DFT-r2SCAN predicts that the metal atom (of those within 4 Å) whose 1s level changes most at an O vacancy (charge +2) in amorphous Ga-Zn oxide (Ga:Zn = 2:1) (remark: such values missed their lab check; a learned potential made the glass; some sites include a lasting rearrangement of the glass) has a size of the quadrupole coupling C_Q of ⁶⁷Zn (mean over 12 sites where that is Zn) of 40.7 MHz, a size of the quadrupole coupling C_Q of ⁶⁷Zn (lowest of 12 sites where that is Zn) of 20.4 MHz, a size of the quadrupole coupling C_Q of ⁶⁷Zn (highest of 12 sites where that is Zn) of 57.8 MHz, a scatter (1σ) of the size of the quadrupole coupling C_Q of ⁶⁷Zn (over 12 sites where that is Zn) of 13.7 MHz, a size of the quadrupole coupling C_Q of ⁶⁷Zn (mean over the 7 sites where it's bonded to 3 O) of 51.2 MHz and a size of the quadrupole coupling C_Q of ⁶⁷Zn (mean over the 4 sites where it's bonded to 4 O) of 26.3 MHz.